Computed values

According to r2SCAN+rVV10//rev-vdW-DF2, ScBr2(ads) → ScBr(ads) + Br(ads) on Al3Sc(111) with mixed Al/Sc termination (remark: this method puts whole depositions too far uphill) has a reaction energy (each species adsorbed separately) of 0.90 eV.

At the optB88-vdW//rev-vdW-DF2 level, the reaction Si2H6* + Br* → SiH3SiH2* + HBr* on W(110) (remark: not checked against measurements; an adsorbate has partly split) shows a reaction energy (each species adsorbed separately) of 2.16 eV.

According to HSE06-D3(BJ)//r2SCAN+rVV10, the ligand transfer F* + AlCl(CH3)2 → CH3* + AlFCl(CH3), which hands CH3 to a top Zr atom (originally bonded to 6 F; already with 2 CH3 in place of as many F) on β-ZrF4(100) (1.54 nm² cell) (remark: not checked against measurements; the ligand ends on another atom) has a reaction energy (from the separated reactants to the separated products) of 1.30 eV and a desorption energy of the gaseous product of 0.73 eV.

According to optB88-vdW//rev-vdW-DF2, *CH3C(CH3)OH → *CH3C(CH2)OH + *H over Ru(0001) (remark: not checked against measurements) has a reaction energy (each species adsorbed separately) of -0.37 eV.

At the rev-vdW-DF2 level, the reaction Ir(acac)(CO)2* + H* → Ir(CO)2* + Hacac* on Si-terminated IrSi(011) (axes b < a < c) (Hacac: acetylacetone (enol), acac: acetylacetonate) (remark: this method puts whole depositions too far uphill) shows a reaction energy (each species adsorbed separately) of -0.85 eV.

At the r2SCAN+rVV10 level, the etch step F(g) → F (on its neighbour Si), with the surface's Si-Si parted (the first reaction of F• near the Ge-Si back bond of (*Si)2GeF2; once the site has reacted with 1 F2; Ge in place of the reacting Si atom) on (2×1)-reconstructed Si(100) carrying one F on every dimer atom (lateral cell area of 1.18 nm²) (remark: not checked against measurements) shows a reaction energy (from the separated reactants to the product) of -3.23 eV.

At the r2SCAN+rVV10 level, the reaction Si-O + H2O → Si-OH + H-O of one molecule with one Si-O bond in a-Si2N2O (one representative site, d(Si–O) = 1.61 Å, ∠Si–O–Si = 122°, attacked Si bound to 3 O + 1 N, leaving O to 2 Si) (remark: this method missed its lab check on reaction energies; a learned potential made the glass; other bonds change too; the attacked bond doesn't fully break) shows a reaction energy (from the free gas and the empty glass, negative if favourable) of 1.45 eV.

According to r2SCAN+rVV10, the reaction O-H* + MoCl5 → O-MoCl4* + HCl on TiN(111) covered by a complete O layer continuing the N sublattice, with H on one third of the O atoms (lateral cell area: 0.93 nm²) (remark: not checked against measurements) has a reaction energy (from the separated reactants to the adsorbed products) of -1.40 eV, a reaction energy (from the separated reactants to the separated products) of -1.20 eV and a desorption energy of the gaseous product of 0.20 eV.